Si_{C}^{×} in Ti4SiC2Sb [P-6m2, hexagonal] (32-atom cell) was studied in DFT-LDA, where its density of states within about 0.4 eV of the Fermi level equals 0.521 states/eV per atom. Within HSE06 hybrid DFT, a Zn2Ni6Pt(100) slab [C2/m, monoclinic] (11.3 Å film) (remark: doubtful: it includes the strain energy of another functional's geometry) is found to have a surface energy of 1.19 J/m². Within r2SCAN meta-GGA, RuSc2GeSi [C2/m, monoclinic] is found to have a shortest distance between two atoms of 2.334 Å. Within DFT-LDA, a Sc5SbTe4(001) slab [I4/m, tetragonal] (8.7 Å film) is found to have a density of states within about 0.2 eV of the Fermi level of 0.707 states/eV per atom. Within DFT (PBEsol), Na_{Sr} in SnSrBaO4 [Cmcm, orthorhombic] (1 in 6) is found to have a substitution energy of 4.36 eV. Mo_{Se}^{×} (site 3 of 5) in ordered MoS0.5Se1.25Te0.25 [P3m1, trigonal] (36-atom cell) was studied in DFT-LDA (remark: doubtful: the moment doesn't fit the electron count, so bands are partly filled on this k-mesh), where its net spin moment of the cell equals 1.503 μB and its largest spin moment on one atom equals 0.877 μB. V_{Sn}^{×} in SnGaMgN3 [Cc, monoclinic] (36-atom cell, from the pure elements) was studied in r2SCAN meta-GGA, where its defect formation energy equals 7.47 eV. Within PET-OMat-S (machine-learned potential), an ordered Ag2Te0.5Se2.5(110) slab [I4/m, tetragonal] (12.3 Å film) is found to have a surface energy of 0.29 J/m². ordered Cs0.5Rb0.25K0.25CdSb0.5As0.5 [P1, triclinic] was studied in MACE-MPA-0 (machine-learned potential), where its energy of mixing from CsRbCd2SbAs and CsKCd2SbAs in the P1 structure equals -0.696 meV/atom. Co2Sc2Si [C2/c, monoclinic] was studied in DFT (PBEsol), where its elastic Debye temperature equals 397.5 K. Within LAK, Sr2SbBr [R-3m, rhombohedral] is found to have a hole mass (harmonic mean over directions) of 0.596 m_e. an InCaCsBr6(11-20) slab [P312, trigonal] (3.6 Å film) was studied in PET-OMat-S (machine-learned potential), where its surface energy equals 0.09 J/m². Within HSE06 hybrid DFT, Cu4Hf2Se5S [Pm] is found to have an onset of strong absorption (10 per μm) of 2.423 eV, a reflectance at 589 nm of 31.36 %, a refractive index at 589 nm of 3.518, an extinction coefficient at 589 nm of 0.300, a refractive index at 193 nm of 2.154 and an extinction coefficient at 193 nm of 1.398. Al_{Sn} in SnSe5 [C2/m, monoclinic] (1 in 6) was studied in DFT-LDA, where its calculated widest gap near the Fermi level equals 0.328 eV and its calculated gap between filled and empty levels equals 0.000 eV. Within HSE06 hybrid DFT, In2NiLu [Cmcm, orthorhombic] is found to have a calculated band gap of 0.00 eV. Within r2SCAN+rVV10, Pd_{Co} in AlCoBe4 [F-43m, cubic] (1 in 8) is found to have a substitution energy of -0.17 eV. Within r2SCAN+SOC, VSiTe [P4/nmm, tetragonal] is found to have a density of states within about 0.4 eV of the Fermi level of 0.558 states/eV per atom. Within r2SCAN meta-GGA, Rh_{Ge} in cristobalite-type GeO2 [P4_12_12, tetragonal] (1 in 8) is found to have a net spin moment of the cell of 1.001 μB and a largest spin moment on one atom of 0.634 μB. Sr_{Ca} (9-fold site) in CdCu2Ca5 [Fmmm, orthorhombic] (1 in 20) was studied in r2SCAN+SOC (remark: doubtful: it includes the strain energy of another functional's geometry), where its substitution energy equals 0.17 eV. ordered GaP0.4As0.4Sb0.2 [C2, monoclinic] was studied in r2SCAN meta-GGA, where its lowest optical phonon at the zone centre (negative if imaginary) equals 90.07 cm⁻¹. a CrTa3(110) slab [P4/mmm, tetragonal] (8.9 Å film) was studied in r2SCAN meta-GGA, where its surface energy equals 2.65 J/m². Au_{Zn} in ZnYCsTe3 [Cmcm, orthorhombic] (1 in 6) was studied in HSE06 hybrid DFT, where its calculated widest gap near the Fermi level equals 2.009 eV and its calculated gap between filled and empty levels equals 0.000 eV. Within r2SCAN meta-GGA, Li substituting for Ga (site 2 of 3) in Ca2Zn3Ga4Si [C222] (1 in 12) is found to have a lattice constant a of 5.886 Å, a lattice constant b of 5.872 Å, a lattice constant c of 10.84 Å, a mean distance from the doped site to its 4 nearest neighbours of 2.584 Å and a change in volume per atom of 0.663 %. a chalcopyrite SnCdSb2(110) slab (4.6 Å film) was studied in r2SCAN meta-GGA, where its surface energy equals 0.39 J/m².